cesium potassium palladium carbide (Cs$_{3}$KPd$_{2}$C$_{4}$) in Cm, monoclinic was studied in DFT (r2SCAN), where its calculated electronic band gap equals 1.83 eV.
Within DFT (r2SCAN), Be$_{4}$Pd$_{2}$Se$_{5}$S in P$\bar{4}$m2, tetragonal is found to have a bulk modulus of 86 GPa.